Calculated properties

V_O with 2 N substituting for 2 adjacent O, near the amorphous SiO₂/amorphous InGaZnO₄ interface (3.3 Å into the amorphous InGaZnO4 from interface 1) was studied in HISS (remark: one site in one model; a metastable level in HSE06; the same calculation in HSE06 missed its lab check), where its E_t − E_v (+1/0), a-InGaZnO₄ equals 1.93 eV.